Simulation summary

monoclinic ZrO2, nearest-neighbor Ge_Zr–C_O pair, charge -1, spin 1/2, on the O site with 4 Zr at a mean 2.21 Å, about C1 symmetry, nucleus: Zr with 6 O at 2.07 to 2.29 Å and 1 C at 2.50 Å, 2.5 Å from the atom with the most spin by DD-PBE0 on HSE06 geometries (remark: this charge is never the stable one; the isotropic part lacks core polarization) => b(⁹¹Zr) (axial hf coupling, A∥ = a + 2b) -2.16 MHz